Calculations on a two-dimensional (2D) nanosheet of magnesium dichloride (MgCl2) (double layer, interlayer rotation 180°, Cl–Cl eclipsed across the interface) with HSEsol yield a theoretical minimum direct band gap of 7.223 eV.
With MS2, we obtain for a two-dimensional (2D) nanosheet of platinum(IV) sulfide (PtS2) (parallel-stacked bilayer, S on top of S) a theoretical minimum direct band gap of 1.752 eV.
Calculations on a sheet of InGaSeTe (two layers, parallel, Se over Te) with PBE+D3(BJ) yield a theoretical minimum direct band gap of 1.256 eV.
With PBE, we obtain for a two-dimensional (2D) nanosheet of WSSe (bilayer, parallel stacking, Se above a hollow site) a theoretical minimum direct band gap of 1.236 eV.